Simulation summary

OH-terminated amorphous HfO₂ (6.7 OH nm⁻²), reaction O-H* + Hf(NMe2)4 → O-Hf(NMe2)3* + HNMe2 (Hf(NMe2)4 = tetrakis(dimethylamido)hafnium) at a full inhibitor layer of hexamethyldisilazane (bound by SiMe3(NHSiMe3) + H* → SiC3H9* + SiC3H11N; 2.5 per nm²), 1.19 nm² of surface per supercell | r²SCAN+rVV10 (remark: not checked against measurements; one patch of a glass that a learned potential made; the top may be a constrained point on the way into the layer) | saddle-point energy relative to the isolated reactants: 0.73 eV | surface reaction barrier starting from the adsorbed state: 1.54 eV | change in transition-state energy due to the inhibitor (inhibited − uninhibited, most favorable site on each): 2.79 eV
Si(100)-(2×1) slab fully H-capped at the dimers, one H per dimer atom, etch step (*Ge)2(*GeH)SiF + HF(g) + H2O(g) → (*Ge)2SiF2 + *GeH2 + H2O(g) (HF breaking the Si-Ge dimer bond, with H2O as the proton's relay; Ge in place of three of the site's Si neighbours), periodic surface cell, 1.18 nm² in area | r²SCAN+rVV10 | Si-F distance of the newly formed bond in the product: 1.59 angstrom | Ge-H distance of the newly formed bond in the product: 1.52 angstrom